Simulation summary

Mg3YTe4 [Cmmm], +1% biaxial strain in the (001) plane; PET-MAD-S 1.6 (machine-learned potential); energy relative to the unstrained cell 1.602 meV/atom; mean in-plane stress, positive in tension 0.906 GPa
C5H8NO3PS [P21/c, monoclinic]; DD-RSH-CAM; calculated band gap 5.80 eV
C4Br6 [R-3m, rhombohedral], pressurized to 4.5 GPa; r2SCAN+D3(BJ); mean electron effective mass 0.89 electron masses
Ta3Ni4 [I4/mmm], -0.8% biaxial strain in the (110) plane; r2SCAN; density of states within about 0.2 eV of the Fermi level 0.461 states/eV per atom; energy relative to the unstrained cell 2.434 meV/atom; mean in-plane stress, positive in tension -3.674 GPa